{"compound": "Nb5Ga7Li4O10", "space_group": "P-6m2, hexagonal", "method": "r2SCAN", "mean atomic volume [Å3/atom]": 12}
{"compound": "Co3ThSi2", "space_group": "P6/mmm, hexagonal", "method": "r2SCAN", "ρ_calc [g/cm³]": 9.12, "signed distance to the hull of all other phases (positive above) [meV atom⁻¹]": 78, "cohesive energy E_c [eV per atom]": 5.45, "density of states at the Fermi level [per eV per atom]": 0.44}
{"compound": "wolframite-type gallium niobate(11-1) slab", "method": "r2SCAN", "γ_surf [J m-2]": 0.9}
{"compound": "MoWZr4C2N2", "space_group": "Pmma, orthorhombic", "method": "r2SCAN", "shear modulus of elasticity [GPa]": 156, "modulus of elasticity in tension [GPa]": 388}